We ran DFT (LDA) on a (110) slab of cobalt nickel cadmium germanide CoNiCdGe (No. 99) (4.0 Å slab) (remark: doubtful: it includes the strain energy of another functional's geometry) and found that its surface energy is 1.51 J/m².
We ran PET-OMat-S (machine-learned potential) on the (11-20) surface of ScTaC2 (R-3m) (9.6 Å film) and found that its surface energy is 2.86 J/m².
When a (010) slab of AlBN₂ (No. 26) (5.0 Å slab) is calculated with TPSS (remark: doubtful: it includes the strain energy of another functional's geometry), the surface energy is 2.75 J/m².
We ran DFT (r2SCAN) on the (11-20) surface of Mg2SSe (R3m) (6.2 Å film) (remark: doubtful: it includes the strain energy of another functional's geometry) and found that its surface energy is 0.61 J/m².
We ran PET-OMat-S (machine-learned potential) on a (110) slab of Mg₂AgZn intermetallic (No. 225) (7.0 Å slab) and found that its surface energy is 0.70 J/m².
We ran r2SCAN+D3(BJ)-ATM on a (110) slab of zircon-type hafnium silicate (7.0 Å slab) and found that its surface energy is 1.65 J/m².
We ran DFT (LDA) on a (100) slab of ordered CdS₀.₅Se₀.₅ (No. 129) (6.0 Å slab) (remark: doubtful: it includes the strain energy of another functional's geometry) and found that its surface energy is 0.85 J/m².
When a (100) slab of hafnium niobium nitride Hf₅NbN₆ (No. 12) (9.5 Å slab) is calculated with SevenNet-0 (machine-learned potential), the surface energy is 2.20 J/m².
We ran DFT (LDA) on a (112̄0) slab of Al₂CS (No. 160) (5.2 Å slab) (remark: doubtful: it includes the strain energy of another functional's geometry) and found that its surface energy is 1.60 J/m².
We ran WC on a (001) slab of Fe₄Co intermetallic (No. 12) (10.3 Å slab) (remark: doubtful: it includes the strain energy of another functional's geometry) and found that its surface energy is 3.92 J/m².
We ran MACE-MPA-0 (machine-learned potential) on a (010) slab of Fe₃PtPdNi intermetallic (No. 38) (3.7 Å slab) and found that its surface energy is 1.82 J/m².
We ran SevenNet-0 (machine-learned potential) on a (001) slab of PtSn₄ intermetallic (No. 68) (9.6 Å slab) and found that its surface energy is 0.34 J/m².
We ran DFT-PBE on a (001) slab of rocksalt scandium nitride (No. 225) (18.0 Å slab) (remark: doubtful: it includes the strain energy of another functional's geometry) and found that its surface energy is 1.23 J/m².
When a (100) slab of TiSnAs₂Te₂ (No. 44) (5.5 Å slab) is calculated with DFT-PBE, the surface energy is 0.28 J/m².
When a (010) slab of ordered ZnS₀.₂₅Se₀.₂₅Te₀.₅ (No. 8) (10.4 Å slab) is calculated with SevenNet-l3i5 (machine-learned potential), the surface energy is 0.25 J/m².
When the (11-20) surface of CrFeTe2 (P-3m1) (6.0 Å film) is calculated with DFT (LDA) (remark: doubtful: it includes the strain energy of another functional's geometry), the surface energy is 1.12 J/m².
When a (100) slab of TaMo intermetallic (No. 65) (8.0 Å slab) is calculated with EAM (force field), the surface energy is 2.49 J/m².
We ran PBE+D3 on a (100) slab of orthorhombic magnesium silicon nitride (13.2 Å slab) (remark: doubtful: it includes the strain energy of another functional's geometry) and found that its surface energy is 2.37 J/m².
We ran DFT-PBE on a (110) slab of L10 NiPd (No. 123) (9.6 Å slab) and found that its surface energy is 1.69 J/m².
We ran DFT-PBE on a (100) slab of magnesium cadmium oxide Mg₅CdO₆ (No. 12) (9.2 Å slab) and found that its surface energy is 2.16 J/m².
When a (112̄0) slab of SnSeTe (No. 156) (4.1 Å slab) is calculated with PET-OMAD-S (machine-learned potential), the surface energy is 0.38 J/m².
When a (112̄0) slab of LiCuSn₂ intermetallic (No. 164) (4.2 Å slab) is calculated with DFT-PBE, the surface energy is 0.63 J/m².
When a (110) slab of zincblende cadmium telluride (No. 216) (11.7 Å slab) is calculated with DFT (r2SCAN) (remark: doubtful: it includes the strain energy of another functional's geometry), the surface energy is 0.28 J/m².
When the (110) surface of CuAsN2 (I-42d) (9.6 Å film) is calculated with DFT (LDA), the surface energy is 1.19 J/m².
We ran rev-vdW-DF2 on a (010) slab of PdSeS (No. 29) (11.7 Å slab) (remark: doubtful: it includes the strain energy of another functional's geometry) and found that its surface energy is 0.75 J/m².
We ran DFT-PBEsol on a (110) slab of α-LiBi (4.7 Å slab) (remark: doubtful) and found that its surface energy is 0.46 J/m².
We ran optB88-vdW on a (0001) slab of hcp copper (6.2 Å slab) and found that its surface energy is 1.49 J/m². When Cu (Fm-3m) is measured, the mean surface energy is 1.67 J/m² (solid-vapour, used for boundary data at 1065 C).
When a (110) slab of FeCoPtNi intermetallic (No. 25) (8.4 Å slab) is calculated with PET-OMat-S (machine-learned potential), the surface energy is 1.80 J/m².
When the (110) surface of zinc-blende InP (F-43m) (18.7 Å film) is calculated with DFT (r2SCAN) (remark: doubtful: it includes the strain energy of another functional's geometry), the surface energy is 0.73 J/m². In experiments on the (110) surface of InP (F-43m), the surface energy is 0.86 J/m² (single crystal, (110) face, indentation bend fracture).
When a (112̄0) slab of BaSrPI (No. 160) (4.6 Å slab) is calculated with MACE-MPA-0 (machine-learned potential), the surface energy is 0.44 J/m².
When a (112̄0) slab of ordered Mg₀.₂Zn₀.₈S₀.₈Se₀.₂ (No. 160) (7.7 Å slab) is calculated with DFT (r2SCAN), the surface energy is 0.51 J/m².
When a (112̄0) slab of 2H-LiNbS₂ (5.0 Å slab) is calculated with MACE-MPA-0 (machine-learned potential), the surface energy is 1.13 J/m².